Compound; Symmetry; Functional; Result
EuMnOS; P6₃mc, hexagonal; DFT (r2SCAN); computed energy band gap 0.34 eV
Fe-Rh-Pt-Cu compound Fe₂RhPt₄Cu; P4mm, tetragonal; DFT (r2SCAN); atomic volume 14.0 Å^3/atom